| compound | case | theory | remark | segregation energy from the film's middle (negative if favorable) [eV per La] |
|---|---|---|---|---|
| freestanding (001)-oriented ZrO$_2$ thin film 6 cation layers thick, cut from the ferroelectric orthorhombic Pca2_1 phase | polar axis c, 1×2 cell, with 2 × (OH⁻ added on the positive face and H⁺ added on the negative face), doped with 2 La for Zr and 1 O vacancy per 53 Å² cell, dopants in the outermost cation layer at the polarization's negative face | r2SCAN+rVV10 | this method missed its lab check; the doped film is only metastable with the dopants in the middle; includes a rearrangement of a face with the dopants in the middle | -0.850 |
| substrate-free Hf$_{0.5}$Zr$_{0.5}$O$_2$ film 6 cation layers thick, cut parallel to the (101) plane of the tetragonal P42/nmc crystal | indexed on a 3.6 × 3.6 × 5.2 Å cell, Hf and Zr in alternate planes, 1×2 cell, bare, doped with 2 La for Hf and 1 O vacancy per 90 Å² cell, dopants in the outermost cation layer at the face with the lower vacuum level before doping | LDA on r2SCAN+rVV10 geometries | the same calculation in r2SCAN+rVV10 missed its lab check; the doped film is only metastable with the dopants in the middle | -1.686 |